| compound | system | method | remark | result |
|---|---|---|---|---|
| C dangling bond (backed by three Si) with added NH2 near the interface of SiO2 on the polar faces of 4H-SiC | 0.9 Å into the 4H-SiC from interface 2, the C face, (000-1), of 4H-SiC against SiO2 | HSE | one site in one model; a lower structure may be missing; this method missed its lab check | +1/0 CTL referenced to the 4H-SiC VBM 0.62 eV |
| the reaction TiF4* + AlCl3* → AlCl3F* + TiF3* on Al-terminated Al3Ti(110) | - | rev-vdW-DF2 | this method missed its lab check | activation energy relative to the separately adsorbed reactants 0.95 eV |
| amorphous phase of In-Ga-Zn-O with 3:1:2 cation stoichiometry | In atom (bonded to 5 O; 3.74 Å from the defect) at an O vacancy holding one H (charge -1; as H on metal; the missing O was bonded to 4 In; nearest metals In at 1.9 Å, In at 2.0 Å, In at 2.3 Å, In at 2.3 Å and Ga at 3.5 Å) | LAK on r²SCAN geometries | such values missed their lab check, which had only other elements; a learned potential made the glass; metals trap two of the electrons, and in HSE06 such forms are almost never as stable as charge +1 | ¹¹⁵In NQCC (C_Q) 109 MHz |
| [Hf(HO2)(O2)(OH)3(H2O)]²⁻(aq) | distorted pentagonal bipyramidal, singlet, ligand bound by 3 O, protonated at O; ligand, in any protonation state: peroxide | B3LYP-D4/C-PCM with no outer waters | - | highest ν_harm 3846 cm^-1 |
| an isolated pair of neutral Cd and Os atoms | lowest electronic state found, classical scattering by the repulsive part of the potential, by centre-of-mass energy | scalar-relativistic PBE0 | not checked against measurements | σMT(E = 100 eV) 5.44 Å²; σMT(E = 300 eV) 3.52 Å²; σMT(E = 1000 eV) 2.05 Å²; σMT(E = 3000 eV) 1.17 Å² |
| a-SiO2 with Si-CH3 species at an areal density of 4.1 nm⁻² | etch step (*O)3Si(CH3) + HF(g) + HF(g) → (*O)2SiF(CH3) + *OH + HF(g) (HF breaking the Si-O back bond, with a second HF as the proton's relay), at the Si that starts bonded to O at 1.62, O at 1.64, O at 1.67 and C at 1.85 Å, whose 1.62 Å bond breaks, 1.45 nm² cell | HSE06-D3(BJ)//r²SCAN+rVV10 | not checked against measurements; may include the release of crowding strain; one patch of a glass that a learned potential made; one site of one small amorphous model | reaction energy from separated reactants to separated products -0.08 eV; ΔE_rxn from isolated reactants to adsorbed products (before desorption) -0.42 eV |
| gas-phase reaction Cr(CO)5(thf) → Cr(CO)5 + THF | thf: tetrahydrofuran | ωB97M(2)//PBE0-D3(BJ) | this method missed its lab check | bond dissociation enthalpy (BDE) at 298 K 115.6 kJ/mol |
| glassy InGaZnO4 | 24 Zn atoms, defect-free, quenched sample 6 | HSE06 on r²SCAN geometries | such values missed their lab check; a learned potential made the glass | mean abs(C_Q) of Zn-67 over all sites 21.8 MHz; average absolute nuclear quadrupole coupling constant (C_Q) of ⁶⁷Zn for the 14 sites with 4-fold oxygen coordination 23.7 MHz; average absolute nuclear quadrupole coupling constant (C_Q) of ⁶⁷Zn for the 10 sites with 5-fold oxygen coordination 19.0 MHz |
| surface dissociation step CH2CHN* + * → CHCHN* + H* on Al/Ni-terminated NiAl(110) | - | rev-vdW-DF2 | - | r(C···H) of the scissile bond in the transition structure 1.76 Å; magnitude of the TS imaginary frequency with the slab atoms held fixed 749 cm^-1; net charge on the adsorbate at the saddle point (Bader partitioning) -1.88 e; zero-point vibrational energy correction to the forward reaction barrier -0.15 eV |
| corundum (Al2O3) | O–O complex (O_{i}–O_{i}), charge +1, spin 1/2, about C1 symmetry, nucleus: O with 1 O at 1.33 Å and 1 Al at 1.77 Å, part of the defect and with the most spin | DD-PBE0 on HSE06 geometries | - | ¹⁷O Fermi contact term -53.4 MHz; ¹⁷O axial hyperfine parameter b with A∥ = a + 2b -107 MHz; nuclear quadrupole coupling constant of ¹⁷O 15.2 MHz; Voronoi spin population of the atom 0.574 electrons |
| dissociation of adsorbed ScCl3 into adsorbed ScCl2 and Cl on Al/Sc-terminated Al3Sc(111) at a preadsorbed Sc coverage of 10.3 nm⁻² | 1.16 nm² cell | harmonic transition-state theory on r²SCAN+rVV10//rev-vdW-DF2 | the same calculation in rev-vdW-DF2 missed its lab check on clean surfaces' barriers; may include the slab's own magnetism; it may split as it lands; may be too fast, as any rise to the separated fragments isn't counted | log₁₀ of the forward rate constant kf (s⁻¹) at 200 °C 8.2; log₁₀ of the forward rate constant kf (s⁻¹) at 300 °C 9.0; log₁₀ of the forward rate constant kf (s⁻¹) at 400 °C 9.5 |
| Sn:ZrO2 in the antipolar Pbca phase, 3.12 cation% Sn | stress-free, one quasi-random Zr31SnO64 cell | r²SCAN | not checked against measurements | shortest pseudocubic lattice parameter 5.044 Å; median of the three pseudocubic lattice parameters 5.097 Å; longest pseudocubic axis 5.267 Å |
| reaction CO* → C* + O* on Al-terminated θ-CuAl2(001) | - | rev-vdW-DF2 | - | r(C···O) of the scissile bond in the transition structure 1.87 Å; magnitude of the TS imaginary frequency with the slab atoms held fixed 315 cm^-1; net charge on the adsorbate at the saddle point (Bader partitioning) -3.04 e; zero-point vibrational energy correction to the forward reaction barrier -0.04 eV |
| the gas-phase reaction PbEt3 → PbEt2 + Et | - | a collision-limit estimate on PBE0-D3(BJ) | not checked against measurements | upper-limit estimate of log10(k∞ / s⁻¹) at T = 200 °C 9.3; upper-limit estimate of log10(k∞ / s⁻¹) at T = 300 °C 11.0; upper-limit estimate of log10(k∞ / s⁻¹) at T = 400 °C 12.3 |
| (-111)-oriented monoclinic HfO2 after surface hydroxylation (2.3 × 10¹⁴ terminal and 2.3 × 10¹⁴ bridging OH groups/cm²) | O atom (bonded to N, and to Hf of the surface) of intact adsorbed N2O, coverage 0.76 per nm² | r²SCAN ΔSCF on r²SCAN+rVV10 geometries | its lab check passed, but had no case like this | initial-state contribution to the O 1s core-level shift relative to the substrate peak 3.79 eV |
| Ru/Rh(111) (single adatom) | - | GGA-PBEsol | functionals disagree on its spin | nearest-neighbour distance to Rh at the preferred adsorption site 2.36 Å; zad − z_top(clean) at the lowest-energy site 1.72 Å; Bader charge at the preferred adsorption site 0.18 e; absolute Hirshfeld spin moment of the adatom at its most stable site 1.20 μB; energy in the hcp hollow less that in the fcc hollow -0.106 eV |
| Sb cluster with 3 atoms on H-covered Si(111), at one H per top Si atom | lowest flat-lying form | r²SCAN+rVV10 | - | shortest intracluster Sb–Sb distance 2.70 Å; nearest-neighbour distance to surface H 2.97 Å; cluster charge by Bader (QTAIM) partitioning 0.06 e; Σm_Hirshfeld over the cluster atoms (spin only) 0.9 μB; energy to detach the cluster from the support with its shape held frozen (positive if bound) 0.38 eV |
| CHOH adsorbed on Ru(10-11) | - | r²SCAN+rVV10//rev-vdW-DF2 | the same calculation in rev-vdW-DF2 missed its lab check; some starts fell apart, so it may be short-lived | ΔE_form with CH4, H2O and H2 gases as the energy reference 0.93 eV |
| gas-phase reaction WF6(PMe3) → WF6 + PMe3 | - | a collision-limit estimate on CCSD(T)//PBE0-D3(BJ) | not checked against measurements | upper-limit estimate of log10(k∞ / s⁻¹) at T = 200 °C 12.0; upper-limit estimate of log10(k∞ / s⁻¹) at T = 300 °C 13.0 |
| elementary step SiClF2* → SiClF* + F* on Si-terminated MoSi2(10-11) (hexagonal phase) | - | rev-vdW-DF2 | - | r(F···Si) of the scissile bond in the transition structure 2.02 Å; magnitude of the TS imaginary frequency with the slab atoms held fixed 84 cm^-1; net charge on the adsorbate at the saddle point (Bader partitioning) -0.70 e; zero-point vibrational energy correction to the forward reaction barrier -0.02 eV |
| polar o-HfO2 with 3.12% of the cations replaced by Ba and 1.56% of the O sites left vacant as compensation | clamped to the polar phase's (111) plane at +1% biaxial strain, in its own lowest orientation, one quasi-random Hf31BaO63 cell | LDA | not checked against measurements | shortest pseudocubic lattice parameter 5.000 Å; median of the three pseudocubic lattice parameters 5.036 Å; longest pseudocubic axis 5.225 Å |
| amorphous phase of In-Ga-Zn-O with 5:1:6 cation stoichiometry | O atom (bonded to 1 In, 1 Ga and 1 Zn at 1.81 to 2.19 Å), defect-free, quenched sample 1 | r²SCAN with semicore states | such values missed their lab check; a learned potential made the glass | ¹⁷O C_Q 4.96 MHz |
| a-InGaO (In:Ga = 1:2) | O atom (bonded to 3 Ga at 1.88 to 1.94 Å), defect-free, quenched sample 1 | LAK on r²SCAN geometries | such values missed their lab check; a learned potential made the glass | ¹⁷O C_Q 6.09 MHz |
| gaseous CBr | name: bromomethylidyne radical | binary-encounter-Bethe (BEB) theory on Hartree-Fock orbitals with an ωB97M-V threshold | not checked against measurements | total electron impact ionisation cross-section at 10 eV 0.0975 Å²; total electron impact ionisation cross-section at 12 eV 0.280 Å²; total electron impact ionisation cross-section at 15 eV 1.04 Å²; total electron impact ionisation cross-section at 20 eV 2.45 Å²; total electron impact ionisation cross-section at 30 eV 4.23 Å²; total electron impact ionisation cross-section at 50 eV 5.55 Å² |
| the (212) twin boundary in β-Sn | - | r²SCAN | r2SCAN puts another bulk phase lower; may depend on the cell's size; the boundary is a wide layer | r_min(Sn–Sn) 2.95 Å |
| Me3Al on the unpassivated Ta(110) surface | coverage 0.81 per nm², reacted: split into AlC2H5 (on Ta), H (on Ta) and CH3 (on Ta), 1 Al-C and 1 C-H bonds opened | r²SCAN+rVV10 | this method missed its lab check; counts from the monomer, though the vapour can be largely dimers; other products may be lower | adsorption energy of the reacted state relative to the gas-phase molecule (negative if exothermic) -4.01 eV |
| gaseous InMe2(OSiMe3)⁺ | doublet, cation of: dimethyl(trimethylsiloxo)indium | ωB97X-D3(BJ) | - | shortest center-to-ligand In-C distance 2.085 Å; center-to-ligand d_max(In–C) 2.522 Å; interatomic distance d(In-O) 1.916 Å; C–In–C angle 103 °; smallest C–In–O valence angle 93 °; maximum C–In–O valence angle 164 ° |
| one cadmium atom on a free-standing graphene sheet with a four-atom vacancy (a carbon atom and its three bonded neighbours removed) | - | HSE06+rVV10 on r²SCAN+rVV10 geometries | not checked against measurements; the saddle is unconfirmed | permeation barrier across the sheet, referenced to the landing site 1.33 eV |
| clean (100)-oriented TiN surface | reaction [C2H5O]* + Ru(PhEt)(Et-chd) → [C2H5O]Ru(PhEt)* + Et-chd (Ru(PhEt)(Et-chd) = (1-ethyl-1,4-cyclohexadiene)(ethylbenzene)ruthenium) at a full inhibitor layer of ethanol (bound by EtOH → C2H5O* + ½ H2; 6.7 per nm²), 1.78 nm² cell, gas at 10 Pa | transition-state theory on r²SCAN+rVV10 | not checked against measurements; from a constrained structure, not a true saddle; its electronic state is in doubt; the final products' energy is unknown; with estimated vibrations | log10(r_net / s⁻¹) per site at 150 °C, competing reactions neglected -64.5; log10(r_net / s⁻¹) per site at 250 °C, competing reactions neglected -52.4; log10(r_net / s⁻¹) per site at 350 °C, competing reactions neglected -44.2 |
| filled β-Mn-type Mo3Ni2N | r2SCAN structure | r²SCAN + Boltzmann transport with a constant mean free path | this method missed its lab check; may not be converged; the bands' parts of the mean Hall coefficient nearly cancel, so unequal scattering could change even its sign | weak-field ordinary Hall coefficient at 295 K 1.16 ×10⁻¹⁰ m³/C |
| Si-terminated C54 TiSi2(111) slab with As substituted at one Si site 4.4 Å below the surface | axes a < b < c | r²SCAN+rVV10 on rescaled rev-vdW-DF2 geometries | the same calculation in rev-vdW-DF2 missed its lab check on pure metals; the clean surface is partly reconstructed | substitution energy of As for Si (As referenced to gas-phase AsH3 minus 3/2 H2, Si to solid Si) -0.56 eV |
| clean W(110) | ordered monolayer of the thiol C11H24OS (R-SH → RS* + ½ H2, R = 11-hydroxyundecyl), 4.72 molecules per nm², 1 per cell | r²SCAN+rVV10 on rev-vdW-DF2 geometries | this kind of calculation missed its lab check; such changes were mostly too negative | ΔΦ -3.11 eV |